Calculated properties

| Crystal | Method | Gd spin moment [μB] |
|---|---|---|
| C15 Pt$_{2}$Gd | optB86b-vdW | 6.93 |